Simulation summary

## L10 NiFe (space group P4/mmm)
LDA results
density of states within about 0.2 eV of the Fermi level: 0.675 states/eV per atom
mean Fermi velocity: 4.326 10⁵ m/s
spin polarisation near the Fermi level: -17.42 %
largest spin moment on one atom: 2.419 μB
measured: Fe0.5Ni0.5 (alloy, Fm-3m): ordered moment 2.54 μB (single crystal, for Fe, 300 K, disordered, neutron scattering)

## L10-ordered GaMn
PW91 results
density of states within about 0.2 eV of the Fermi level: 0.472 states/eV per atom
mean Fermi velocity: 5.228 10⁵ m/s
spin polarisation near the Fermi level: -27.61 %
largest spin moment on one atom: 2.465 μB

## Pr2O2Se (praseodymium oxyselenide) (space group P-3m1)
PBEsol results
density of states within about 0.2 eV of the Fermi level: 2.607 states/eV per atom
spin polarisation near the Fermi level: 100 %
largest spin moment on one atom: 1.825 μB

## SnGeS2Te2 (space group Pm), 6 GPa
PBE+D3 results
density of states within about 0.2 eV of the Fermi level: 0.418 states/eV per atom